First-principles data

NiAs-type titanium monosulfide by PBEsol -> lowest optical phonon frequency at Γ (imaginary shown as negative) 255.7 cm⁻¹
tetragonal MgN₂ in I4/mmm, no. 139 by LDA -> lowest optical phonon frequency at Γ (imaginary shown as negative) 167.7 cm⁻¹
tetragonal CGeSn₂ in P-4m2, no. 115, at 6 GPa by PET-OMat-S (machine-learned potential) -> lowest optical phonon frequency at Γ (imaginary shown as negative) 64.33 cm⁻¹
Ge7Sn3 in Imm2 by GFN1-xTB (tight binding) -> lowest optical phonon frequency at Γ (imaginary shown as negative) 36.42 cm⁻¹
trigonal ordered Sn₀.₁₈₇₅Ge₀.₈₁₂₅ in P3m1, no. 156 by GFN1-xTB (tight binding) -> lowest optical phonon frequency at Γ (imaginary shown as negative) 22.39 cm⁻¹
tetragonal Al₂InN₄Y in P-42m, no. 111 by PBE -> lowest optical phonon frequency at Γ (imaginary shown as negative) 134.4 cm⁻¹, ⟨ε∞⟩ 6.329, zero-frequency electronic refractive index (directional average) 2.516
monoclinic ordered Ge₀.₃₇₅Si₀.₆₂₅ in Cm, no. 8, uniaxial strain ∥ [100]: +0.75% by PET-OMat-S (machine-learned potential) -> lowest optical phonon frequency at Γ (imaginary shown as negative) 78.51 cm⁻¹
tetragonal ordered CsCl₀.₅Br₀.₅ in P4/mmm, no. 123, +3.6% biaxial strain parallel to (001) by LDA -> lowest optical phonon frequency at Γ (imaginary shown as negative) 34.99 cm⁻¹
rhombohedral ordered AgCl₀.₅I₀.₅ in R-3m, no. 166 by GFN1-xTB (tight binding) -> lowest optical phonon frequency at Γ (imaginary shown as negative) 60.80 cm⁻¹
TaNb2C3 in Immm, +2% biaxial strain in the (001) plane by r²SCAN -> lowest optical phonon frequency at Γ (imaginary shown as negative) 120.1 cm⁻¹
Ti2W3 in C2/m by MACE-MPA-0 (machine-learned potential) -> lowest optical phonon frequency at Γ (imaginary shown as negative) 111.3 cm⁻¹
tetragonal zircon BiVO4 in I41/amd, at 6 GPa by PBEsol -> lowest optical phonon frequency at Γ (imaginary shown as negative) -45.20 cm⁻¹, ⟨ε∞⟩ 5.998, zero-frequency electronic refractive index (directional average) 2.449, Δn (ne − no) 0.372 [measured: BiVO4 (phase not stated) at ambient pressure: refractive index = 2.45 (single crystal, at 670 nm, mean refractive index)]
cubic FHPb in F-43m, no. 216 by PBE (remark: doubtful) -> lowest optical phonon frequency at Γ (imaginary shown as negative) 106.5 cm⁻¹
monoclinic Al₄As₂PSb in Cm, no. 8 by PET-MAD-S 1.6+D3(BJ) (machine-learned potential) -> lowest optical phonon frequency at Γ (imaginary shown as negative) 64.82 cm⁻¹
BHfN2Cl in I-4m2 by PBEsol -> lowest optical phonon frequency at Γ (imaginary shown as negative) 158.7 cm⁻¹, ⟨ε∞⟩ 6.149, zero-frequency electronic refractive index (directional average) 2.480
MgSeO4 in Cmcm by PBE -> lowest optical phonon frequency at Γ (imaginary shown as negative) 113.1 cm⁻¹